In2GeSnO7 in Cm, #8
functional: MACE-MPA-0 (machine-learned potential)
lowest q = 0 optical phonon frequency ν_opt (minus sign if imaginary): 74.72 cm-1

KAgTe in P4/nmm, #129, under uniaxial strain of +1.5% in the [100] direction, other dimensions fixed
functional: DFT (PBEsol)
mean distance to the closest neighbouring atom: 3.084 Å
minimum first-shell coordination distance d_min of Te: 2.882 Å
maximum distance from Te to its first-shell neighbors: 2.908 Å

GaNbC2 in P63mc, +3% biaxial strain in the (11-20) plane
functional: WC
average volume per atom: 13.8 Å³/atom

WS2 in R3m
functional: DFT-LDA
total energy per atom referenced to the 2H (trigonal prismatic) polymorph: 1.50 meV atom⁻¹

PtNi3Ge2Si2 in Pm
functional: DFT (PBE)
remark: doubtful: it includes the strain energy of another functional's geometry
formation energy per atom: -0.43 eV per atom

ScPb2PS6 in Fm-3m, #225
functional: DFT (PBEsol)
lattice constant a: 9.356 Å
mass density: 5.536 g cm⁻³
mean distance to the closest neighbouring atom: 2.460 Å

EuPdCdCu in F-43m, #216
functional: LDA (VWN)
magnetization M: 1.70 Bohr magnetons per atom

PbSb2O6 in P-31m, #162, biaxial ε∥ = +0.8%, (10-10) plane
functional: r2SCAN meta-GGA
remark: without LO-TO splitting
highest-frequency Γ mode without LO–TO splitting: 655 cm-1